DFT results

SevenNet-0 (machine-learned potential) run on tetragonal PbSrSn₂O₆ (space group P4/mmm, tetragonal) finished: C44 = 70.30 GPa, ν (Hill average) = 0.269, isotropic aggregate VP = 5.779 km/s, transverse elastic wave velocity in the polycrystal = 3.249 km/s, Debye characteristic temperature from elastic data = 447.0 K
GGA-PBEsol run on rhombohedral Al₂AsSb (space group R3m, rhombohedral), lattice fixed to that of Ga₂AsSb finished: theoretical minimum direct energy gap = 0.462 eV
GGA-PBE run on high quartz (SiO₂), +2% isotropic strain within the (101̄0) plane finished: strain energy per atom = 7.026 meV atom⁻¹, average in-plane stress (tensile positive) = 4.135 GPa
PBE+U run on orthorhombic Rb₅FeO₄ (space group Pmn2₁, orthorhombic) finished: formation energy per atom = -1.5 eV per atom